Calculated properties

| Compound | Space group | Case | Theory | Remark | Result |
|---|---|---|---|---|---|
| (010) NpAsS surface | P2_1/m | terminated by NpAsS over NpAsS | DFT (r2SCAN) | - | atom-projected moment m of the Np atoms closest to the surface 3.58 μB |
| (001) GdCsSiS4 surface | P2_12_12_1 | terminated by Cs over S | r2SCAN+rVV10 | - | atom-projected moment m of the Gd atoms closest to the surface 6.98 μB |
| Fe3B4 | Immm | (011) surface, ending in half a plane of Fe over B | DFT (r2SCAN) | - | atom-projected moment m of the Fe atoms closest to the surface 2.27 μB |
| Ag3FeV2O8 | C2/c | (11-4) surface, ending in O over O and O | r2SCAN+U | - | atom-projected moment m of the Fe atoms closest to the surface 3.90 μB |
| V(PO4)F | P-1 | (011) surface, ending in O over F and PO | r2SCAN+U | - | atom-projected moment m of the V atoms closest to the surface 0.80 μB |
| ErFe2Ge2 | I4/mmm | (103) surface, ending in Fe over Ge | DFT (r2SCAN) | 4f moments left out | atom-projected moment m of the Fe atoms closest to the surface 2.70 μB |
| dolerophanite (Cu2O5S) | - | (11-1) surface, terminated by a half layer of Cu over O, O, S and CuO2 | DFT (r2SCAN) | - | atom-projected moment m of the Cu atoms closest to the surface 0.55 μB |
| (312) Ni7Fe5 surface | C2/m | terminated by Ni7Fe5 over Ni7Fe5 | DFT (r2SCAN) | - | atom-projected moment m of the Fe atoms closest to the surface 3.17 μB; atom-projected moment m of the Ni atoms closest to the surface 0.80 μB |
| (10-12) Mn2SrSb2 surface | P-3m1 | terminated by Sb over Mn | r2SCAN+rVV10 | - | atom-projected moment m of the Mn atoms closest to the surface 4.35 μB |
| (100) V4SiSe4S4 surface | F-43m | terminated by 2 Se over 2 S | DFT (r2SCAN) | - | atom-projected moment m of the V atoms closest to the surface 1.31 μB |
| (110) Al2Co3Fe surface | P4/mmm | terminated by Al2Co3Fe over Al2Co3Fe | DFT (r2SCAN) | - | atom-projected moment m of the Fe atoms closest to the surface 3.09 μB; atom-projected moment m of the Co atoms closest to the surface 1.52 μB |
| (102) Co5Si surface | Pmmn | terminated by Co5Si over Co5Si | DFT (r2SCAN) | - | atom-projected moment m of the Co atoms closest to the surface 1.83 μB |
| (100) C8H9CoNO6 surface | P-1 | terminated by H (out of CH) over O, H, H, O, H, HN, O, CoH, C (out of CH) and HO | r2SCAN+rVV10 | - | atom-projected moment m of the Co atoms closest to the surface 2.54 μB |
| (100) K2CuC2O6 surface | Fdd2 | terminated by O over KCO, O and Cu | DFT (r2SCAN) | - | atom-projected moment m of the Cu atoms closest to the surface 0.57 μB |
| (101) double perovskite MoFeSr2O6 surface | I4/m | terminated by a half layer of Fe over O | DFT (r2SCAN) | - | atom-projected moment m of the Fe atoms closest to the surface 3.01 μB |
| (001) Ga2Co3Ge2 surface | Immm | terminated by a half layer of Co over Ga | DFT (r2SCAN) | - | atom-projected moment m of the Co atoms closest to the surface 1.21 μB |
| (001) PbU surface | I4_1/amd | terminated by PbU over PbU | DFT (r2SCAN) | - | atom-projected moment m of the U atoms closest to the surface 2.93 μB |
| (0001) hcp Sc surface | - | terminated by Sc over Sc | DFT (r2SCAN) | - | atom-projected moment m of the Sc atoms closest to the surface 0.20 μB |
| (001) VHfO4 surface | C2/m | terminated by O over O and HfV | r2SCAN+U | - | atom-projected moment m of the V atoms closest to the surface 0.71 μB |
| NbMn2P12 | C2/c | (001) surface, ending in P over Mn | DFT (r2SCAN) | - | atom-projected moment m of the Nb atoms closest to the surface 0.67 μB |
| Mg3MoN3 | Cmcm | (001) surface, ending in Mg3MoN3 over Mg3MoN3 | DFT (r2SCAN) | - | atom-projected moment m of the Mo atoms closest to the surface 0.36 μB |
| LuTiSi | P4/nmm | (001) surface, ending in Lu over Si | DFT (r2SCAN) | - | atom-projected moment m of the Ti atoms closest to the surface 0.58 μB |
| KGdGeS4 | P21 | (10-4) surface, ending in K (out of K2Gd2) over S, half a plane of K2Gd2, Ge, 3 S, S, 3 S, Ge, KGd2 (out of K2Gd2) and Ge | r2SCAN+rVV10 | - | atom-projected moment m of the Gd atoms closest to the surface 6.95 μB |
| (010) MnZnSiO4 surface | Cmcm | terminated by a half layer of O over Zn | r2SCAN+U | - | atom-projected moment m of the Mn atoms closest to the surface 4.18 μB |
| EuZnSi | P63/mmc | (10-12) surface, ending in ZnSi over 2 Eu | DFT (r2SCAN) | - | atom-projected moment m of the Eu atoms closest to the surface 6.81 μB |
| (001) SnMnSb2O8 surface | Cmmm | terminated by a half layer of MnO2 over SbO2 | DFT (r2SCAN) | - | atom-projected moment m of the Mn atoms closest to the surface 3.75 μB |
| (001) Fe9Ca2O13 surface | C2/m | terminated by a half layer of O over Fe | DFT (r2SCAN) | - | atom-projected moment m of the Fe atoms closest to the surface 3.39 μB |
| (40-1) Ti2CrS6 surface | C2/m | terminated by S over Ti | r2SCAN+rVV10 | - | atom-projected moment m of the Cr atoms closest to the surface 2.52 μB |
| (100) Ruddlesden–Popper FeSr2O3F surface | - | terminated by FeSr2O3F over FeSr2O3F | r2SCAN+U | - | atom-projected moment m of the Fe atoms closest to the surface 3.69 μB |
| VWO4 | Cmmm | (010) surface, ending in O over VWO2 | DFT (r2SCAN) | - | atom-projected moment m of the V atoms closest to the surface 1.51 μB |
| (11-20) WCrLa3O6S3 surface | P6_3/m | terminated by a half layer of La over S | DFT (r2SCAN) | - | atom-projected moment m of the Cr atoms closest to the surface 2.53 μB |
| hcp Y | P63/mmc | (10-11) surface, ending in Y over Y | DFT (r2SCAN) | - | atom-projected moment m of the Y atoms closest to the surface 0.52 μB |